Computed values

[SevenNet-0+D3(BJ) (machine-learned potential)] AuO (space group I41/a), N substituting for O, 1 in 16: ΔE_sub = 2.39 eV
[WC] Zn7S6Te (space group P1), P_S (site 5 of 6), 1 out of 12 (remark: doubtful: it includes the strain energy of another functional's geometry): ΔE_sub = 2.07 eV
[r2SCAN+rVV10] NiBa3O4 (space group R-3c), N_O (next to 6 Ba), 1 out of 16 (remark: doubtful: it includes the strain energy of another functional's geometry): ΔE_sub = 5.43 eV
[LDA] AlN, Cl_N, 1 out of 36 (remark: doubtful: it includes the strain energy of another functional's geometry): ΔE_sub = 7.88 eV
[r2SCAN] Rh2ZrSc (space group P4/mmm), Nb_Sc, 1 out of 8: ΔE_sub = 1.77 eV
[PBEsol] CrNa2KO4 (space group I-42m), Ba_K, 1 out of 4: ΔE_sub = -1.57 eV
[PET-OMat-S (machine-learned potential)] AlPS3Se (space group P1), Hg_Al, 1 out of 6: ΔE_sub = 2.71 eV
[HSE06] InBaSb (space group Pnma), Ge_Sb, 1 out of 8 (remark: doubtful: it includes the strain energy of another functional's geometry): ΔE_sub = 1.02 eV
[PBEsol] Al2AsSb (space group Pm), Si_Al (site 1 of 6), 1 out of 12: ΔE_sub = 1.32 eV
[MS1] Sn5Te7 (space group P-3m1), Br substituting for Te (site 1 of 4), 1 in 21 (remark: doubtful: it includes the strain energy of another functional's geometry): ΔE_sub = -0.60 eV
[r2SCAN] Fe11Si5 (space group Pm-3m), Ir_Si (site 3 of 3), 1 out of 10 (remark: doubtful): ΔE_sub = 0.46 eV
[r2SCAN+rVV10] Rb2Na2ThO4 (space group C2/m), Pb substituting for Na, 1 in 6: ΔE_sub = 1.36 eV
[r2SCAN+SOC] InPd (space group Pm-3m), Be_Pd, 1 out of 16 (remark: doubtful): ΔE_sub = 2.31 eV
[HSE06+D3(BJ)] SeS (space group P2_12_12_1), Cl_Se (site 2 of 2), 1 out of 16 (remark: doubtful: it includes the strain energy of another functional's geometry): ΔE_sub = 0.44 eV
[PBEsol] perovskite TiCaO3 (space group Pnma), Pb_Ti, 1 out of 8: ΔE_sub = 7.82 eV
[PBEsol] PtNbB (space group Cmcm), C_B, 1 out of 10: ΔE_sub = 1.64 eV
[optB88-vdW] Cu2Sc2Sr3O5Se2 (space group I4/mmm), Bi_Se, 1 out of 4 (remark: doubtful: it includes the strain energy of another functional's geometry): ΔE_sub = 2.51 eV
[r2SCAN+D3(BJ)-ATM] Be2CsI5 (space group C2), S_I (site 1 of 3), 1 out of 20 (remark: doubtful: it includes the strain energy of another functional's geometry): ΔE_sub = 1.44 eV
[HSE06] Zn2CuPd (space group P4/mmm), Ag_Pd, 1 out of 8: ΔE_sub = 1.62 eV
[HSE06] GaAlNSb (space group Cc), O substituting for N, 1 in 8: ΔE_sub = -1.77 eV
[HSE06] Al2BiLaO6 (space group Imm2), Si_Bi, 1 out of 4: ΔE_sub = -0.48 eV
[HSE06] Ga5Zr3 (space group Cmcm), Ti_Zr (9-fold site), 1 out of 12: ΔE_sub = 0.57 eV
[HSE06] In4PAs2Sb (space group I-42m), Ti_In, 1 out of 16 (remark: doubtful: it includes the strain energy of another functional's geometry): ΔE_sub = 0.00 eV
[PET-OMAD-S (machine-learned potential)] Ti2Mo4Si5 (space group C2/c), Al substituting for Si (next to 6 Mo, 3 Si and 1 Ti), 1 in 20: ΔE_sub = 0.65 eV
[PBEsol] wurtzite-stannite SnHgAg2S4, vanadium dopant on a tin site, 1 out of 4: ΔE_sub = -0.78 eV
[LDA] LiNbO3-type ZnGeO3, Al_Zn, 1 out of 8 (remark: doubtful: it includes the strain energy of another functional's geometry): ΔE_sub = -2.59 eV
[HSE06] MoW6Nb (space group Cmmm), Cr_W (site 2 of 3), 1 out of 24: ΔE_sub = 1.41 eV
[SCAN+rVV10] AgAl5 (space group P3m1), Cd substituting for Al (site 6 of 10), 1 in 40 (remark: doubtful: it includes the strain energy of another functional's geometry): ΔE_sub = 0.52 eV
[PBEsol] In5N2PAs2 (space group Cm), Sn_As, 1 out of 6: ΔE_sub = 1.27 eV
[PET-MAD-S 1.6 (machine-learned potential)] TiCu2Al (space group Fm-3m), Re substituting for Cu, 1 in 16: ΔE_sub = 0.03 eV
[LDA] TaKO3 (space group Pm-3m), Al_Ta, 1 out of 8 (remark: doubtful: it includes the strain energy of another functional's geometry): ΔE_sub = 5.32 eV
[r2SCAN] GaInBa2O5 (space group Ima2), Cd_Ga, 1 out of 4 (remark: doubtful: it includes the strain energy of another functional's geometry): ΔE_sub = 4.44 eV